Calculated properties

Task: estimate the rev-vdW-DF2//r2SCAN+rVV10 result for atomic Cl adsorbed on bare Si0.5Ge0.5(100), with buckled dimers (p(2×2)) (0.82 adsorbates per nm²) (remark: the same calculation in r2SCAN+rVV10 missed its lab check; one random arrangement of the alloy).
Answer: binding energy to the surface (negative if bound) -3.65 eV and Ead referenced to 0.5 Cl2 -2.23 eV

Q: What does LC-ωPBE + transition-state theory with a kT/h prefactor give for an N dangling bond (backed by two Ga and one Al) near the interface of Si3N4 on the polar faces of Al0.25Ga0.75N (0.9 Å into the Al0.25Ga0.75N from interface 2, the N face, (000-1), of Al0.25Ga0.75N against Si3N4, total charge 0, reaction: N• + H2 → N-H + H) (remark: one path at one site in one model; the released atom ends up bonded, not free; an end point may not be fully relaxed; more than one step, with one saddle converged; not checked against measurements)?
A: The common logarithm of the forward rate coefficient in s⁻¹, with zero-point correction, at 125 °C is 9.2 and the common logarithm of the forward rate coefficient in s⁻¹, with zero-point correction, at 400 °C is 11.0.

Q: What does rev-vdW-DF2 give for SiI3OC(CH3)(CHC(CH3)(O))* → SiI2OC(CH3)(CHC(CH3)(O))* + I* on Si-terminated NiSi2(111) (remark: this method missed its lab check)?
A: The transition-state energy relative to the gas-phase reactant is -1.48 eV.

Q: What does r2SCAN meta-GGA give for bulk SiGe (F-43m) in which 0.926% of the silicon sites are occupied by phosphorus (impurity density 2.2×10²⁰ cm⁻³) (ordered alloy, periodic dopants in charge state q = 0, undoped lattice parameters from r2SCAN) (remark: not checked against measurements)?
A: The spin-orbit-induced change in the band-filling energy EF − Ec of the undoped host at equivalent rigid-band electron doping is 0.001 eV.

Q: What does ωB97M-V/SMD//B3LYP-D4 with no outer waters give for Ce(C2HO4)(H2O)7²⁺ (aq) (capped square antiprismatic, doublet, ligand bound by 2 carboxyl O, protonated at carboxyl O; ligand, in any protonation state: oxalate)?
A: The E_HOMO is -9.172 eV, the orbital energy of the possibly diffuse LUMO is 0.254 eV, the solvation energy from a continuum solvent model is -1016.6 kJ mol⁻¹ and the dipole moment (origin at the center of mass) is 22.86 D.

Q: What does rev-vdW-DF2 give for the reaction WCl4* → WCl3* + Cl* on W(110) (remark: further bonds break past the saddle)?
A: The transition-state W–Cl bond length for the bond being broken is 2.79 Å, the magnitude of the imaginary frequency at the transition state in the rigid-slab approximation is 79 cm⁻¹, the net charge on the adsorbate at the saddle point (Bader partitioning) is -1.52 e and the ΔZPE‡ (forward) is -0.01 eV.

Q: What does RPBE ΔSCF on r2SCAN+rVV10 geometries give for an F atom (bonded to N; one of 3 alike) of intact adsorbed NF3 on clean TiN(100) surface (adsorbate coverage of 0.86 per nm²) (remark: not checked against measurements; at best metastable, as a reacted form is lower)?
A: The chemical shift of the fluorine 1s binding energy relative to fluorine bonded to nitrogen in NF3 vapour, corrected by adding the work function of the adsorbate-free surface is -5.22 eV.

Task: estimate the RPBE result for Li2Pd [P6/mmm] (remark: not checked against measurements; the lattice has imaginary phonons at 295 K in one or more functionals).
Answer: G/A (ballistic) across (0001) 0.791 ×10¹⁵ S/m², G/A (ballistic) across (10-10) 0.402 ×10¹⁵ S/m², G/A (ballistic) across (11-20) 0.388 ×10¹⁵ S/m², G/A (ballistic) across (10-11) 0.684 ×10¹⁵ S/m² and ballistic conductance per area, mean over all planes 0.563 ×10¹⁵ S/m²

Q: What does r2SCAN+rVV10 give for perovskite SrHfO3 ((001) film at +3% biaxial strain, space group Pnma) (remark: not checked against measurements)?
A: The effective coordination number (ECoN) of Hf is 5.9, the maximum atomic displacement of Hf relative to its ideal position is 0.00 Å and the maximum atomic displacement of O relative to its ideal position is 0.46 Å.

Q: What does r2SCAN+rVV10 give for single Co atom on free-standing monolayer 1H-MoSe2 with a V_MoSe6 vacancy complex (one Mo and its six Se neighbours missing) (adsorbed state, 74-atom supercell of the sheet)?
A: The highest occupied molecular orbital (HOMO) energy with respect to the vacuum on the atom's side of the sheet is -5.26 eV and the LUMO energy relative to the vacuum level on the atom's side is -4.88 eV.

Q: What does RPBE on r2SCAN geometries give for an additional gallium atom in the amorphous Ta4N5 matrix (atom relaxed after insertion at the largest voids, unweighted mean over sites) (remark: the same calculation in r2SCAN missed its lab check; a learned potential made the glass; the glass settled further at some sites; some hops end in hardly any well; other atoms move most in some hops; some hops don't start from their lowest state; single hops understate the barrier to diffusion)?
A: The lowest single-hop migration barrier is 1.05 eV and the E_sol at the TS of the minimum-barrier hop (vs. bulk Ga) is 2.41 eV.

Task: estimate the PBEsol on r2SCAN+rVV10 geometries result for a slab model of the orthorhombic Pbcn Hf0.5Zr0.5O2 (001) surface (free-standing, 2 cation layers) (Miller indices referred to a 5.0 × 5.7 × 5.2 Å cell, alternating Hf and Zr planes, clean surface) (remark: not checked against measurements; the film left that phase as it relaxed, and what it became depends on the search).
Answer: surface excess energy per unit area relative to the parent crystal, averaged over both sides 1.268 J m⁻², energy difference E − Em (m: bulk monoclinic P21/c phase) 1261.6 meV per cation and absolute vacuum-level difference between the two surfaces 0.00 eV

Task: estimate the r2SCAN on r2SCAN+rVV10 geometries result for a surface Si atom (bonded to 3 Si, and to As of the adsorbate; 0.2 Å below the adsorbate-free surface's top heavy atom) beside reacted AsH3 (split into AsH2 (on Si) and H (on Si)) on clean Si(100)-p(2×2) surface with asymmetric dimers (adsorbate coverage of 0.85 per nm²) (remark: other products may be lower).
Answer: ground-state QTAIM charge of Si 0.28 e and final-state partial charge on Si from Bader analysis, including the charge of the core hole -1.07 e

Q: What does HSE06 hybrid DFT give for Ni on Zr's site in ZrO2 [P42/nmc] (remark: a further charge may be stable; this method missed its lab check)?
A: The highest stable charge q is 6 e and the lowest stable net charge is -4 e.

Q: What does r2SCAN meta-GGA give for a surface Ca vacancy on Ca/Si-terminated CaSi(001) (CrB structure) (ideal, unreconstructed surface) (remark: not checked against measurements; its lowest form is Si vacancy plus Si on Ca's site; a lower path may exist; this ideal face wouldn't be stable in equilibrium; uses lower magnetic states in which it wasn't relaxed)?
A: The Vineyard attempt frequency across [100] is 1.7 THz and the TS imaginary frequency, magnitude, across [100] is 1.7 THz.

Q: What does r2SCAN with spin–orbit coupling + Boltzmann transport with a constant mean free path give for SrAl2H2 [P-3m1] (r2SCAN structure) (remark: not checked against measurements)?
A: The transverse ordinary magnetoresistance Δρ/ρ0 (three-axis mean, B × mean free path = 100 T·nm) is 2.4 %, the transverse ordinary magnetoresistance Δρ/ρ0 (three-axis mean, B × mean free path = 1000 T·nm) is 150 %, the longitudinal orbital MR (three-axis average, field × mean free path = 100 T nm) is 0.74 % and the longitudinal orbital MR (three-axis average, field × mean free path = 1000 T nm) is 24 %.

Task: estimate the B3LYP-D4/C-PCM with no outer waters result for [TeOF3(OH)2]⁻(aq) (singlet octahedral complex).
Answer: shortest Te–F bond distance 1.959 Å, maximum Te–F bond length 1.978 Å, d(Te–O_oxo) 1.831 Å, shortest Te–O(hydroxide) distance 1.963 Å and greatest tellurium–oxygen distance to coordinated OH⁻ 1.968 Å

Q: What does scalar-relativistic r2SCAN give for an isolated pair of neutral Hg and Tl atoms (lowest electronic state found, relative to the separate atoms) (remark: not checked against measurements)?
A: The pair interaction energy at an interatomic distance of 0.45 Å is 8381.0 eV, the pair interaction energy at an interatomic distance of 0.5 Å is 5847.8 eV, the pair interaction energy at an interatomic distance of 0.6 Å is 3099.1 eV, the pair interaction energy at an interatomic distance of 0.7 Å is 1764.9 eV, the pair interaction energy at an interatomic distance of 0.8 Å is 1047.1 eV and the pair interaction energy at an interatomic distance of 0.9 Å is 643.5 eV.

Q: What does rev-vdW-DF2 give for CH3 adsorbed on Si-terminated MnP-type RhSi(011) (axes b < a < c)?
A: The change in zero-point energy upon adsorption is 0.16 eV, the net adsorbate charge (Bader partitioning of the electron density) is -0.64 e, the ΔWF on adsorption, 1.58 nm² per adsorbate is -0.06 eV and the harmonic ν_max of the adsorbate is 3019 cm⁻¹.

Task: estimate the r2SCAN + Boltzmann transport result for hcp Ru(11-20) roughened by 0.75 monolayer of its own atoms on random lattice sites (arithmetic mean, n = 2 samples, simulation cell 80 Å² in area) (remark: this method missed its lab check).
Answer: 1 - p (0 for a specular surface) 0.806, surface-scattering contribution to the resistivity–thickness product per surface, thick-film limit, averaged over current directions 6.21 μΩ cm nm, resistivity increase due to surface scattering times film thickness, per surface, for thick films carrying current along [0001] 3.60 μΩ cm nm and resistivity increase due to surface scattering times film thickness, per surface, for thick films carrying current along [1-100] 8.82 μΩ cm nm

Q: What does r2SCAN ΔSCF give for an O atom (neighbours Zn at 1.91 Å (which has 4 O), Zn at 1.96 Å (4 O), Zn at 2.00 Å (4 O), Zn at 2.11 Å (4 O); 3.46 Å from the defect) at an O vacancy holding one H (charge +1; as H on metal; the missing O was bonded to 4 Zn; nearest metals Zn at 2.1 Å, Zn at 2.3 Å, Zn at 2.4 Å, Zn at 2.6 Å and Zn at 3.3 Å) in amorphous In-Ga-Zn oxide (In:Ga:Zn = 1:1:4) (remark: not checked against measurements; a learned potential made the glass; includes a lasting rearrangement of the glass; without the cell's charged background, about 0.2 eV higher per unit of positive charge)?
A: The ΔBE(O 1s) relative to the O mean in the defect-free film is 0.05 eV.

Task: estimate the ωB97M-V//ωB97X-D3(BJ) result for the H⁻ + ZnI dissociation channel of isolated ZnHI⁻ (remark: not checked against measurements).
Answer: fragmentation energy at 0 K 3.00 eV

Task: estimate the GGA-PBEsol result for a single Ir atom adsorbed on Ta(110) at a biaxial strain of −1.5% (remark: the same calculation in r2SCAN+rVV10 missed its lab check on metal adatoms).
Answer: adatom adsorption energy E_ads (gas-phase atom as zero, negative if bound) -8.944 eV

Q: What does PBEsol on HSE06 geometries give for an O vacancy (charge -1; spin moment 1 μB; 1.5 Å into the monoclinic HfO2 from the interface; nearest its centre are Hf at 1.9 Å, Hf at 2.1 Å and Hf at 2.3 Å) in a stack of interface model of monoclinic HfO2(001) on a-SiO2 (remark: atoms' shifts narrowly missed their lab check; one small model of the interface)?
A: The defect-induced initial-state O 1s binding-energy shift averaged over 2 atoms 3.1 Å from the defect center is -0.27 eV, the change in O 1s binding energy on introducing the defect (initial-state model, single atom, lower in value of 2 kinds of site 3.3 Å from the defect centre) is -0.33 eV, the initial-state O 1s BE shift due to the defect for the atom with the higher of 2 distinct values 3.3 Å from its center is -0.18 eV, the defect-induced Hf 4f BE shift in the initial-state approximation (one atom, 3.5 Å from the defect center) is -0.27 eV, the defect-induced O 1s BE shift in the initial-state approximation (one atom, 3.5 Å from the defect center) is -0.24 eV and the change in O 1s binding energy on introducing the defect (initial-state model, single atom, lower in value of 2 kinds of site 3.6 Å from the defect centre) is -0.52 eV.